DFT results

At the r2SCAN+rVV10 with HSE06 band edges level, P21/c Pb2O3(10-1) on P-4m2 AlInAs2(112) [zincblende (110)] shows a valence band offset of Pb₂O₃ with respect to AlInAs₂ of -1.30 eV and a conduction band offset of Pb₂O₃ with respect to AlInAs₂ of -0.714 eV.
According to r2SCAN+rVV10, the R3̄m NaErS₂(101̄4)/Pnma SrZnO₂(001) interface, lattice match 3 has a work of separation of 1.18 J m⁻², a minimum distance across the interface d_min of 2.13 Å and an interface dipole Δ of 0.175 eV.
According to r2SCAN+rVV10 with HSE06 band edges, a R3̄c Ti₂O₃(0001) contact to P4bm Ba₂TiSi₂O₈(100) (remark: this method failed a lab check: a barrier's change between two metals on one substrate) has an electron Schottky barrier of 1.51 eV and a hole Schottky barrier of 4.35 eV.
At the r2SCAN+rVV10 with HSE06 band edges level, a P3̄m1 MgI₂(011̄1)/I4/mmm La₂O₂Te(102) stack, lattice match 2 shows a valence band offset of MgI₂ with respect to La₂O₂Te of -3.08 eV and a conduction band offset of MgI₂ with respect to La₂O₂Te of -1.56 eV.
At the r2SCAN+rVV10 with HSE06 band edges level, a P6₃/mmc InSe(0001)/P6₃mc InN(0001)A stack shows a valence band offset of InSe with respect to InN of 0.772 eV and a conduction band offset of InSe with respect to InN of 1.21 eV.
At the r2SCAN+rVV10 level, Al(111) on an YF₃(111) substrate (remark: this method failed a lab check: a work of adhesion's change between two substrates) shows a work of separation of 0.500 J m⁻², a W_adh (upper limit 2 × metal surface energy) of 0.505 J m⁻² and a Young contact angle θY of 121 deg.
According to r2SCAN+rVV10 with HSE06 band edges, an I4/mmm OsAl₂(001)/F4̄3m GaSb(100) stack has a valence band offset of OsAl₂ with respect to GaSb of -0.620 eV and a conduction band offset of OsAl₂ with respect to GaSb of -0.200 eV.
According to r2SCAN+rVV10 with HSE06 band edges, the Mg(OH)₂/PtSe₂ vdW heterojunction has a conduction band offset of Mg(OH)₂ with respect to PtSe₂ of 2.98 eV.